DFT results

InGaZnO4 (P2/m), Hf on In's site next to a vacancy of In, Ga and Zn ordered in rows, charge -1, spin 1/2, on the In site with 6 O at a mean 2.19 Å and the In site with 6 O at a mean 2.19 Å, about C1 symmetry, nucleus: In with 6 O at 2.09 to 2.27 Å, 2.23 Å from the atom with the most spin / r²SCAN on HSE06 geometries / quadrupole coupling eQVzz/h of ¹¹⁵In 143 MHz / net spin on the atom (in its Voronoi cell) -0.006 electrons
bixbyite In2O3, N interstitial defect (N_i), charge +1, spin 1, about C1 symmetry, nucleus: In with 6 O at 2.07 to 2.25 Å, 2.94 Å from the atom with the most spin / HSE06 / quadrupole coupling eQVzz/h of ¹¹⁵In 254 MHz / field-gradient asymmetry η 0.37 / net spin on the atom (in its Voronoi cell) 0.011 electrons / net s spin on the atom (in its PAW sphere) 0.002 electrons / net p spin on the atom (in its PAW sphere) 0.006 electrons / net d spin on the atom (in its PAW sphere) 0.007 electrons